First-principles data

Crystal  Symmetry  System  Method  Total spin moment per cell [μB]  max. atomic spin moment ms [μB]
MnB2TiO6  R-3  neutral Ti vacancy, 40-atom cell  r2SCAN  16  3.761
orthorhombic BeSiN2  -  substitutional niobium on the silicon site, on 1 of 8 sublattice sites  r2SCAN+rVV10  1  0.470